lone Co adatom on biaxially stretched graphene (1.5% tensile strain) / transition-state theory on r2SCAN+rVV10 (remark: this method missed its lab check on barriers; functionals disagree on its spin; only a scale, as the barrier is under 3 kT) / surface-diffusion hop rate per path, lowest-barrier direction, 250 °C 4.7e+11 s⁻¹ / surface-diffusion hop rate per path, lowest-barrier direction, 400 °C 8.1e+11 s⁻¹
decomposition of C<sub>2</sub>H<sub>5</sub>* into C<sub>2</sub>H<sub>4</sub>* and H* over Si/Ti-terminated TiSi<sub>2</sub>(131) in the C54 phase (lattice constants ordered a < b < c) / rev-vdW-DF2 (remark: not checked against measurements) / surface reaction energy ΔE, each adsorbate in its own cell 0.14 eV
a-In–Ga–Zn–O with cation ratio In:Ga:Zn = 2:1:2, In atom (bonded to 6 O at 2.07 to 2.28 Å), quenched structure 7, no defects / HSE06 on r2SCAN geometries (remark: such values missed their lab check, which had only other elements; a learned potential made the glass) / ¹¹⁵In NQCC (C_Q) -180 MHz
bare Rh(111), band of the antisymmetric C-H stretch of CH3 bonded to C (mixed with the symmetric C-H stretch of CH2 bonded to C and Rh; the 2nd highest in wavenumber of 3 such; one mode per cell) at the reacting site after the step ZnEt2 → ZnEt* + Et*, 1.0 nm² cell / rev-vdW-DF2 (remark: such values missed their lab check in r2SCAN+rVV10; the product may have lower forms) / harm. freq. 2922 cm-1